At the r²SCAN level, an iron dopant on a magnesium site (Fe_Mg) in cubic Mg3CuO4 (space group Pm-3m, no. 221) (1 out of 12) shows a cell length a of 4.206 Å, a ⟨d_NN⟩ (dopant site, 6-fold coordination) of 2.084 Å and a relative variation of the volume per atom of 0.998 %. At the r2SCAN+D3(BJ) level, WMoS3Se (space group Cm) shows a cell length a of 12.67 Å, a b-axis length of 3.206 Å, a cell parameter along the c axis of 5.546 Å, a density of 6.779 g/cm³, a ⟨d_NN⟩ of 2.419 Å and a lattice parameter β (conventional cell) of 98.35 °.